Simulation summary

r²SCAN gives HfLu11O48Y12 (P1) a theoretical density of 7.28 g/cc, a decomposition energy ΔEd (compound minus competing phases) of 40 meV per atom and a cohesive energy of 6.54 eV/atom. r²SCAN+rVV10 predicts that neutral V_S in Ag2In2S5Zn (C222_1) has a change in total cell magnetization due to one vacancy of 0.00 μB. r²SCAN+rVV10 gives Ge4Sn2Te7 (R-3m) a total magnetic moment per atom of 0.00 μ_B/atom. r²SCAN gives Ni6Y3Zn5 (Immm) a theoretical density of 7.24 g/cc, a decomposition energy ΔEd (compound minus competing phases) of 29 meV per atom, a cohesive energy of 3.79 eV/atom and a N(EF) of 0.62 per eV per atom. HSE gives PZn (Pbca) a computed smallest valence-to-conduction band separation at the same k-point of 1.81 eV. the study of adsorption in HSE06+D4 (starting from r²SCAN+rVV10's structures) gives the AsCa3P2(10-10) surface (P-62m) an energy change on sulfur adsorption using the HSE06 hybrid functional with Grimme's D4 dispersion of -1.59 eV. r²SCAN predicts that N31NiSi16 (R3) has a shear elastic modulus of 310 GPa and an E of 708 GPa. r²SCAN predicts that AgNb14O36 (Immm) has an elongation of the Wulff shape of 1.06, a flatness of the equilibrium crystal habit of 1.01, a largest {hkl} Wulff area fraction of 24 %, a Wulff-shape surface energy Σγ_hkl A_hkl/ΣA_hkl of 0.894 J m⁻², a ΔEf (5 nm particle) of -2.660 eV/atom and an equilibrium crystal shape (ECS) sphericity Ψ of 0.91. r²SCAN+rVV10 predicts that CGa3N3Si (Pm) has a bulk modulus of 208 GPa. HSE06+D3 gives Nd3Au3Bi4 (I-43d) (remark: 4f levels left out) a computed smallest valence-to-conduction band separation at the same k-point of 0.90 eV. r²SCAN predicts that the Fe5Ni2(001) surface (I4/mmm) has a work function Φ of 4.20 eV. GGA-PBEsol predicts that CaO5Ti2 (Pmmn) has a shear elastic modulus of 44 GPa and an E of 108 GPa. r²SCAN predicts that the CuGeZr4(211) surface (P4/mcc) has a work function Φ of 3.96 eV. r²SCAN predicts that the BiLu8O24Y7(10-10) surface (P-3m1) has a surface energy σ of 1.19 J m⁻². HSE gives AgGa5S4Se4 (P-42m) a computed VBM–CBM gap of 1.49 eV. BEEF-vdW, on RPBE's structures gives the HfPd6Pr(112) surface (P4/mmm) (slab: large) a ΔE_ads of H* (DFT, BEEF-vdW) of -0.50 eV, a ΔE_ads of N* (DFT, BEEF-vdW) of 0.72 eV and a ΔE_H* − ΔE_N* from BEEF-vdW of -1.212 eV.